Computed values

compound; symmetry; case; method; remark; result
polar Pca2₁ phase of Hf0.5Zr0.5O2 with 3.12 cat.% Be and compensating vacancies on 1.56% of O sites; -; unstressed, one Zr16Hf15BeO63 special quasi-random structure, single-domain, long axis labelled 1, positive 3 along the polarization relative to the fluorite parent phase; DFT-HSE06; not checked against measurements; "elastic tensor component C44 88 GPa; elastic tensor component C55 76 GPa; elastic tensor component C66 113 GPa"
dried a-SiO2 with strained, exposed Si atoms and 1.4 free OH groups per nm²; -; "C atom (bonded to 3 H and Si; one of 3 alike) of intact adsorbed trimethyl(pyrrolidino)silane, surface coverage 0.69 nm⁻²"; r2SCAN+rVV10; "one small patch, and a learned potential made the glass; the surface is metastable, as it has a lower form"; "internuclear distance of the carbon-hydrogen bond 1.09 angstrom; internuclear distance of the carbon-silicon bond 1.86 angstrom; perpendicular height above the outermost heavy atom of the adsorbate-free substrate 1.3 angstrom"
SiO2/Si0.75Ge0.25(001) strained to Si; -; Si dangling bond (backed by two Si and one Ge, a centre of the Pb family) near the interface, 0.9 Å into the Si0.75Ge0.25 from interface 1, total charge 0, reaction: Si-H → bare Si + H in a nearby bond; HISS + transition-state theory with a kT/h prefactor; "one path at one site in one model; more than one step, with one saddle converged; the products have a lower arrangement; the same calculation in HSE06 missed its lab check"; "log10(k_rev/s⁻¹) with zero-point energy correction at 125 °C 5.3; log10(k_rev/s⁻¹) with zero-point energy correction at 400 °C 8.6"
bare Cu(111); -; inhibitor layer of hexamethyldisilazane (bound by SiMe3(NHSiMe3) → Si2C6H18N* + ½ H2), 1.48 nm² cell, 0.7 molecules per nm²; r2SCAN+rVV10; this layer may not form; "van der Waals surface coverage 0.35; widest opening diameter 6.6 angstrom; ⟨z_top⟩ of the adsorbed molecules relative to the surface 5.9 angstrom"
reaction Ru(EtCp)(dmpd)* → Ru(cyclo[C(CHCH3)CHCHCHCH])(dmpd)* + H* on Ru(0001) precovered with 0.6 dmpd per nm²; -; 1.59 nm² cell, dmpd: 2,4-dimethylpentadienyl; RPBE//rev-vdW-DF2; any barrier to entering the layer is left out; TS energy vs. gas-phase reactant 1.54 eV
Si-Ge bond oxidation by CH3CO3H(aq) (SiGe under native oxide, cluster model Si(OSiH3)3-GeH3); -; stepwise oxidative pathway, 1 M etchant, 3 added explicit waters; LC-ωPBE-D3(BJ)/SMD//B3LYP-D4; "this method missed its lab check; in ωB97M-V/SMD it lies below a neighboring minimum, so is no barrier from that side"; relative Gibbs energy of TS1 (Si-O bond forming and H transfer, 25 °C, separated reactants taken as zero) 65.4 kJ mol⁻¹
indium gallium zinc oxide; R3m; La_Ga center, ordered host, 1×10²⁰ defects per cm³ in charge state 0; HSE06 (partly with r2SCAN force constants) + T-matrix and Boltzmann transport; "the same calculation in r2SCAN missed its lab check; the real, disordered material conducts heat much less well"; "⟨τph-def⁻¹⟩ at 0.5 THz 0.018 ns⁻¹; ⟨τph-def⁻¹⟩ at 1 THz 0.42 ns⁻¹; ⟨τph-def⁻¹⟩ at 1.5 THz 4.8 ns⁻¹; ⟨τph-def⁻¹⟩ at 2 THz 130 ns⁻¹; ⟨τph-def⁻¹⟩ at 3 THz 62 ns⁻¹; ⟨τph-def⁻¹⟩ at 4 THz 42 ns⁻¹"
nickel monoaluminide; Pm-3m; antiphase domain boundary on (110), 1/2[1-11] shift, relaxed sideways from the ideal position, strained 3% in tension perpendicular to the fault, work against the constant load included; LDA on r2SCAN geometries; the same calculation in r2SCAN missed its lab check; fault energy per unit area 462 mJ/m²